{"compound": "ordered Ge0.5Si0.5", "space_group": "P4/nmm", "system": "on the lattice of PdSi", "method": "HSE06", "calculated band gap [eV]": 0.00, "lab value": "Ge0.5Si0.5 (alloy, amorphous): optical gap 1.43 eV (film, hydrogenated a-Si,Ge:H, about 50 at.% Ge, magnetron sputtered, Tauc plot)"}
{"compound": "Ba3Mg3Pd3ZnCd2", "space_group": "Cm", "method": "HSE12s", "calculated band gap [eV]": 0.00}
{"compound": "GaAl2P2Sb", "space_group": "Imm2", "method": "HSE06", "calculated band gap [eV]": 1.48}
{"compound": "Mo4GaGeC2", "space_group": "P-6m2", "method": "r2SCAN", "calculated band gap [eV]": 0.00}
{"compound": "chalcopyrite CGSe", "method": "PBE0", "calculated band gap [eV]": 2.02, "lab value": "band gap 1.65 eV (chalcopyrite, direct)"}
{"compound": "Ca2Sn3Al", "space_group": "Cm", "method": "HSE12", "calculated band gap [eV]": 0.00}
{"compound": "BaSr2Y", "space_group": "P4/mmm", "method": "HSE06", "calculated band gap [eV]": 0.00}
{"compound": "ScRhFeCd", "space_group": "F-43m", "method": "LDA", "calculated band gap [eV]": 0.00}
{"compound": "cadmium gallium oxide", "space_group": "Fd-3m", "system": "on the lattice of CdIn2O4", "method": "HSE06", "calculated band gap [eV]": 2.16}
{"compound": "MgZnS2", "space_group": "R3m", "system": "on the lattice of MgZnSe2", "method": "DSH", "calculated band gap [eV]": 3.65}
{"compound": "Na2InGaH4", "space_group": "Amm2", "system": "+0.8% uniaxial strain along [001]", "method": "DSH", "calculated band gap [eV]": 1.88}
{"compound": "InSnI2Br", "space_group": "Cm", "method": "HSE06", "calculated band gap [eV]": 1.91}
{"compound": "B2CSe", "space_group": "I-42d", "system": "on the lattice of B2CS", "method": "HSE06", "calculated band gap [eV]": 1.50}
{"compound": "ZrIrAl", "space_group": "P63/mmc", "method": "HSE06", "calculated band gap [eV]": 0.00}
{"compound": "La3Ga2", "space_group": "I4/mmm", "system": "+1.5% biaxial strain in the (001) plane", "method": "HSE06", "calculated band gap [eV]": 0.00}
{"compound": "ordered Ge1.5Sn0.5O3", "space_group": "R-3", "method": "v2-sregTM", "calculated band gap [eV]": 1.25}
{"compound": "Mo2W7", "space_group": "P-3m1", "system": "on the lattice of Ti2W7", "method": "LAK", "calculated band gap [eV]": 0.00}
{"compound": "HfRuIrAl", "space_group": "F-43m", "method": "GW (G₀W₀@HSE06)", "calculated band gap [eV]": 0.79}
{"compound": "MgZn3Hg2S5Se", "space_group": "Cm", "method": "PBEsol", "calculated band gap [eV]": 0.63}
{"compound": "anatase-type zirconium oxide", "method": "CAM-B3LYP", "calculated band gap [eV]": 8.78, "lab value": "ZrO2 (monoclinic, P21/c): band gap 5.83 eV (direct)"}
{"compound": "niobium indium carbide", "space_group": "R-3m", "system": "on the lattice of Zr2InC", "method": "HSE06", "calculated band gap [eV]": 0.00, "lab value": "unstrained Nb2InC (P63/mmc): band gap 0 eV (a metal, no gap)"}
{"compound": "wurtzite magnesium selenide", "system": "+2% biaxial strain in the (0001) plane", "method": "RS-DDH", "calculated band gap [eV]": 4.00, "lab value": "unstrained MgSe (zinc blende, F-43m): band gap 4.05 eV (300 K)"}
{"compound": "ordered CdSe0.125Te0.875", "space_group": "P-42m", "method": "GW (G₀W₀@r²SCAN)", "calculated band gap [eV]": 1.60}
{"compound": "SnGeSi4", "space_group": "P3m1", "system": "at 2 GPa", "method": "r2SCAN", "calculated band gap [eV]": 0.28}